Computed values

Substitutional Cd in elemental silicon (charge 0, spin 1, about C3v symmetry, nucleus: Si with 3 Si at 2.33 Å and 1 Cd at 2.47 Å, 4.18 Å from the atom with the most spin) was studied in DD-PBE0 on HSE06 geometries (remark: the ground state is unsure; rough, as it's sensitive to the k-mesh; the isotropic part lacks core polarization), where its Si-29 contact hyperfine constant equals 8.58 MHz and its axial component b of the ²⁹Si hyperfine tensor (A∥ = a + 2b) equals 0.80 MHz.